Calculated properties

PdAgTl2Cl6 in Fm-3m was studied in LDA, where its N(E) within ~0.4 eV of EF equals 0.242 states/eV per atom.

A neutral Co-site vacancy (V_{Co}) (site 3 of 5) in orthorhombic LaZrCo₁₀ in Pmmm (24-atom cell) was studied in r²SCAN, where its N(E) within ~0.4 eV of EF equals 0.970 states/eV per atom, its spin polarization around the Fermi energy equals -64.53 %, its total spin magnetic moment of the cell equals 27.42 μB and its largest local spin magnetic moment μ_spin equals 1.732 μB.

Within HSE06, tetragonal V₃Cr in P4/mmm is found to have a N(E) within ~0.4 eV of EF of 1.013 states/eV per atom.

Within HSE06, a neutral Cu-site vacancy (V_{Cu}) in monoclinic CuIn₄ in C2/m (30-atom cell) is found to have a N(E) within ~0.4 eV of EF of 0.365 states/eV per atom.